{"formula": "Mg₄CdO₅", "sg": "#12", "xc": "r2SCAN", "volume [Å³ per atom]": 10.1}
{"formula": "Bi₃Sb₂Br₁₅", "sg": "#36", "xc": "r2SCAN+rVV10", "shear modulus [GPa]": 10, "Young's modulus [GPa]": 24}
{"formula": "AlMo₃Si₂ON₈H₃", "sg": "#8", "xc": "r2SCAN+D4", "shear modulus [GPa]": 53, "Young's modulus [GPa]": 137}
{"formula": "CsAgTe", "sg": "#12", "xc": "r2SCAN+rVV10", "net spin moment [Bohr magnetons per atom]": 0.00}
{"formula": "HfZrGe2O8", "sg": "I-4", "xc": "PBEsol", "volume [Å³ per atom]": 10.3}
{"formula": "Al₂VTe₄", "sg": "#166", "xc": "r2SCAN+rVV10", "B_0 [GPa]": 30}
{"formula": "Ni₄PdPtIr₂O₁₆", "sg": "#35", "xc": "r2SCAN", "volume [Å³ per atom]": 10.1}
{"formula": "AcNi₂As₂", "sg": "#62", "case": "(001) surface, no spin", "xc": "PBEsol", "specific surface energy [J m-2]": 1.24}
{"formula": "Be₂SeS", "sg": "#122", "xc": "HSE06+D3", "net spin moment [Bohr magnetons per atom]": 0.00}
{"formula": "RbSrCaNF2", "sg": "P3m1", "xc": "HSE06", "calculated band gap E_g [eV]": 2.24}
{"formula": "ScAlF₆", "sg": "#225", "xc": "HSE06", "calculated band gap E_g [eV]": 9.22}
{"formula": "NiIrGe₂", "sg": "#26", "case": "(110) surface", "xc": "RPA, on RPBE's structures", "E_ads(H) from the RPA [eV]": -0.31}